{"compound": "2H-AlN", "system": "scandium atom occupying an aluminum lattice site complexed with a native nitrogen interstitial (Sc_Al–N_i), charge -1", "method": "DFT-r2SCAN", "remark": "such values missed their lab check", "N 1s BE shift vs. defect-free bulk in the initial-state approximation (single atom 3.1 Å from the defect centre, higher-valued of 2 environments at this distance) [eV]": -0.76, "N 1s XPS binding energy shift from the pristine host (initial-state approximation, one atom 3.5 Å away from the defect center) [eV]": -0.86, "initial-state N 1s core-level binding-energy shift relative to the perfect crystal (single atom 3.9 Å from the defect center, lower value of the 2 inequivalent sites at that distance) [eV]": -0.32, "N 1s BE shift vs. defect-free bulk in the initial-state approximation (single atom 3.9 Å from the defect centre, higher-valued of 2 environments at this distance) [eV]": -0.06}